DFT results

We ran r2SCAN on ordered GaP0.8Sb0.2 (I-4m2, no. 119) (on the lattice of In5P4Sb) and found that its mean nearest-neighbor separation is 2.596 Å and its average distance from the Ga site to its 4 nearest neighbors is 2.615 Å.